Calculated properties

r2SCAN gives Mn4Si [Pm-3m, No. 221] a formation energy of 0.42 eV/atom.
r2SCAN gives Co3Ni3Cu [Pmma, No. 51] a formation energy of 0.04 eV/atom.